wurtzite AlN (P63mc), Ca on Al's site next to Ca on Al's site, charge 0, spin 1, about C1 symmetry, nucleus: Al with 4 N at 1.85 to 1.90 Å, 3.45 Å from the atom with the most spin / r2SCAN on HSE06 geometries / ²⁷Al quadrupolar coupling constant 5.59 MHz / N↑ − N↓ in the atom's Voronoi cell -0.008 electrons